Computed values

Task: estimate the rev-vdW-DF2 result for Rh(acac)3 adsorbed on Rh(211) precovered with 1.1 acac per nm² (1.78 nm² cell, acac: acetylacetonate).
Answer: minimum adsorbate–surface C–Rh distance 2.14 Å, minimum adsorbate–surface O–Rh distance 2.10 Å, max. C-C bond length (adsorbate) 1.51 Å, longest Rh–O bond in the adsorbed species 2.03 Å and longest C–O bond in the adsorbed species 1.38 Å